With PBEsol, we obtain for Zn$_{5}$MgO$_{6}$ (P3m1) (under uniaxial strain of +3% in the [1$\bar{1}$00] direction, other dimensions fixed) an average nearest-neighbor distance of 1.994 Å, a shortest bond length from O to its first coordination sphere of 1.983 Å and a largest O–ligand distance in the first coordination shell of 2.004 Å.
Calculations on monoclinic CCa$_4$I$_2$Se (C2/m) (at the lattice parameters of Ca$_4$CTeI$_2$) with PBE yield an average nearest-neighbor distance of 2.817 Å and an average Se-site bond length (6 nearest neighbors) of 3.058 Å.